Calculated properties

Calculations on the band of the symmetric Hf-C stretch of CH bonded to two C and Hf (mixed with the skeletal bend at Hf bonded to five C and three O; one mode per cell) at the reacting site after the step O-Hf(C5H5)(NMe2)(OH)* + H2O → O-Hf(C5H5)(OH)2* + HNMe2 (earlier: HfCp(NMe2)3 binds at O-H and loses NMe2 as HNMe2, then H2O replaces the grafted group's NMe2 with OH, releasing HNMe2) on OH-terminated α-cristobalite SiO₂(101) with 4.9 single Si-OH groups per nm² (1.6 nm² surface cell) with PBEsol (remark: the product may have lower forms) yield an average length of the stretching bonds of 2.499 Å.